DFT results

compound & symmetry & case & method & remark & result \\
\hline
cubic ScB₁₂ & - & - & optB88-vdW//rev-vdW-DF2 & not checked against measurements & ΔEf -0.24 eV atom⁻¹ \\
amorphous mixed oxide of indium, gallium and zinc in the atomic proportions 2:3:1 & - & In atom (bonded to 6 O at 2.09 to 2.37 Å), quenched, defect-free, sample ID 1 & HSE06 on r²SCAN geometries & such values missed their lab check, which had only other elements; a learned potential made the glass & ¹¹⁵In NQCC (C_Q) 215 MHz \\
amorphous form of InGaZnO₄ & - & Ga atom (bonded to 4 O; 3.05 Å from the defect) at an O vacancy (charge 0; the missing O was bonded to 1 In, 1 Ga and 1 Zn; nearest metals Zn at 1.7 Å, Ga at 1.7 Å, In at 2.5 Å, Ga at 2.6 Å and In at 2.9 Å) & DFT (r2SCAN) & not checked against measurements; a learned potential made the glass; includes a lasting rearrangement of the glass; with the core hole its sign may differ & initial-state Ga 1s core-level shift (CLS) from the mean Ga binding energy in the defect-free film 0.33 eV; change in the atom's initial-state Ga 1s binding energy on introducing the defect 0.24 eV \\
Br⁻ + SiHCl⁺ ion-pair channel of gas-phase SiHClBr under electron impact & - & - & CCSD(T)//ωB97X-D3(BJ) & not checked against measurements & thermochemical threshold Eth(0 K) 8.49 eV \\
Ni₂Al₃ & P-3m1 & (10-11) face, outer planes as cut: Al/Al2/Ni/Ni at depths of 0.0/0.1/1.4/1.5 Å, axes: 4.0 × 4.0 × 4.9 Å & RPBE//rev-vdW-DF2 & not checked against measurements & surface energy γ (at mid-range chemical potentials) 1.36 J/m² \\
isolated Ir atom on 2×1-reconstructed Si(100) with each dimer atom capped by one Cl & - & - & HSE06//r²SCAN+rVV10 & the same calculation in r2SCAN+rVV10 missed its lab check on barriers; the adatom is metastable, as it's lower once it enters or rearranges the surface; it may sink or react before it hops; it lies within the top layers, so is no ordinary adatom & Ea for hopping along the second-fastest diffusion direction 1.516 eV \\
Al₂O₃(0001) (α phase, bare surface) & - & etch step CCl4(g) → CCl3 (near the surface, with no covalent bond to it) + Cl (on 1 Al), where the CCl3 is held as a cation (CCl4 breaking its C-Cl bond), 1.37 nm² surface cell & r²SCAN+rVV10 & - & zero-point energy contribution to the activation energy from the adsorbed state 0.00 eV; change in zero-point energy from the separated reactants to the transition state 0.02 eV; zero-point energy contribution to the adsorption energy prior to reaction 0.02 eV \\
amorphous SiO₂ with 4.1×10¹⁴ OH/cm² & - & reaction O-H* + WF6 → O-WF5* + HF at a full inhibitor layer of acetic acid (bound by AcOH + OH* → C2H3O2* + H2O; 3.4 per nm²), less one molecule per cell,, A = 1.45 nm², P = 10 Pa & transition-state theory on rev-vdW-DF2//r²SCAN+rVV10 & not checked against measurements; one patch of a glass that a learned potential made; the slab has a lower form; with estimated vibrations & log₁₀ of the net reaction rate per surface site (s⁻¹) at 250 °C, side reactions ignored -5.9; log₁₀ of the net reaction rate per surface site (s⁻¹) at 400 °C, side reactions ignored -4.5; log₁₀ of the net reaction rate per surface site (s⁻¹) at 550 °C, side reactions ignored -3.6 \\
wurtzite-structure GaN containing 8.33 at.% calcium and 8.33 at.% titanium relative to total cations & - & (0001) film, +2% biaxial strain, one Ga₄₀Ca₄Ti₄N₄₈ SQS & r²SCAN+rVV10 & - & volume per cation site 24.24 Å³; lattice parameter ratio c/a 1.553; mean wurtzite internal parameter u 0.3865; σ∥ (mean in-plane stress, tensile positive) 6.8 GPa \\
surface decomposition of CH₃CCH* to CH₃CC* + H* on the Si termination of CoSi₂(111) & - & - & rev-vdW-DF2 & a much lower path may exist & d(C–H) at the transition state for the bond being cleaved 1.45 angstrom; absolute value of the transition-state imaginary frequency, frozen slab 1075 cm⁻¹; Q_ads^TS (Bader, net) -1.52 e; ΔE_ZPE‡ for the forward reaction -0.19 eV \\
unsupported 8-cation-layer (110) slab cleaved from ferroelectric o-ZrO₂ (Pca21) & - & polar axis [001], HF-covered surfaces (1 HF/37 Å² each) & HSE06 on r²SCAN+rVV10 geometries & this method missed its lab check; sensitive to the arrangement of H; the k-mesh can miss a band edge & E_vac − E_VBM(bulk) averaged over both surfaces 8.29 eV \\
Cu adatom on the (210) surface of fcc Cu & - & bulk-truncated surface & RPBE & the same calculation in r2SCAN missed its lab check; this ideal face wouldn't be stable in equilibrium & migration energy along [001] 0.61 eV; diffusion barrier Em perpendicular to [001] 0.76 eV \\